Calculated properties

Within DFT-PBEsol, Pd3V2 in No. 139 (under uniaxial strain of +1.5% in the [110] direction) is found to have a volume of 13.8 A^3/atom.

Within DFT-PBEsol, In4Al2SbAs5 in P3m1 is found to have a compression modulus of 57 GPa.

Within PET-OMat-S (machine-learned potential), TaHf3C2N2 in No. 166 (remark: without LO-TO splitting) is found to have a highest phonon wavenumber at q = 0 (without LO–TO splitting) of 647 cm-1.

Within LAK, AgC2N3 in No. 63 (under uniaxial strain of -1% in the [001] direction) is found to have an effective mass of electrons of 0.46 m0.

Within DFT-PBEsol, Mn3Co in No. 129 (remark: doubtful) is found to have a compression modulus of 242 GPa.

Within EAM (force field), Al5Ni4Co in No. 156 (-2.4% (0001) biaxial strain) (remark: doubtful: it relaxed to a cell whose proportions differ from the given one's by over 8%) is found to have a volume of 13.2 A^3/atom.

Within SOGGA, Cu2CdSnTe4 in I-42m (-1.5% uniaxial strain along [100]) is found to have an E_strained − E_unstrained of 0.700 meV/atom and a uniaxial tensile stress (negative in compression) of -0.481 GPa.

SbAlCl6 in C2/m (-0.5% biaxial strain in the (010) plane) was studied in r²SCAN+D3(BJ), where its E_strained − E_unstrained equals 0.169 meV/atom and its mean in-plane normal stress in the tension-positive convention equals -0.065 GPa.